Calculated properties

crystal & space group & system & functional & remark & result \\
\hline
Ge$_{3}$Zr$_{2}$TiO$_{9}$ & Amm2 & - & GGA-PBE & - & direction-averaged hole mass m$_{h}$ (harmonic mean) 0.777 m_0 \\
GaB$_{3}$As$_{3}$Sb & Pmm2 & - & GGA-PBEsol & doubtful: the gap is so narrow that the bands may be inverted & direction-averaged hole mass m$_{h}$ (harmonic mean) 0.199 m_0 \\
HfSi$_{5}$C$_{6}$ & P3m1 & - & GGA-PBEsol & - & direction-averaged hole mass m$_{h}$ (harmonic mean) 0.772 m_0 \\
WCrO6 & P21/m & - & rev-vdW-DF2 & - & direction-averaged hole mass m$_{h}$ (harmonic mean) 1.724 m_0 \\
monoclinic hafnium oxide & P2$_{1}$/c & +1.5% biaxial strain in the (001) plane & GGA-PBEsol & doubtful & direction-averaged hole mass m$_{h}$ (harmonic mean) 2.485 m_0 \\
bismuth tellurobromide & Pnma & - & rVV10 & - & direction-averaged hole mass m$_{h}$ (harmonic mean) 2.308 m_0 \\
ordered Ge$_{0.5}$Si$_{2.5}$N$_{4}$ & Pm & - & GGA-PBE & - & direction-averaged hole mass m$_{h}$ (harmonic mean) 1.110 m_0 \\
ordered GeS$_{0.5}$Te$_{0.5}$ & Cm & +2% biaxial strain in the (001) plane & GGA-PBE & - & direction-averaged hole mass m$_{h}$ (harmonic mean) 0.303 m_0; strain energy per atom 3.319 meV atom⁻¹; average in-plane stress (tensile positive) 1.013 GPa \\
YIn$_{2}$AlO$_{6}$ & R3 & +1.6% uniaxial strain along [0001], other dimensions held & GGA-PBEsol & - & direction-averaged hole mass m$_{h}$ (harmonic mean) 2.248 m_0; strain energy per atom 1.946 meV atom⁻¹; σ$_{uniaxial}$ (tensile > 0) 3.777 GPa \\
GaB$_{5}$N$_{4}$P$_{2}$ & Amm2 & - & PBE+D3(BJ) & doubtful: the gap is so narrow that the bands may be inverted & direction-averaged hole mass m$_{h}$ (harmonic mean) 0.513 m_0 \\
Sc$_{2}$BiSbSe$_{4}$Te$_{2}$ & - & 2D sheet, +2% biaxial strain in its plane & r2SCAN meta-GGA & - & direction-averaged hole mass m$_{h}$ (harmonic mean) 0.425 m_0 \\
zinc metavanadate & C2 & +1.5% uniaxial strain along [001], other dimensions held & GGA-PBEsol & doubtful & direction-averaged hole mass m$_{h}$ (harmonic mean) 3.063 m_0 \\